Sr₂CoO₄ (space group P2₁/c) by r2SCAN+U -> enthalpy of formation -2.3 eV atom⁻¹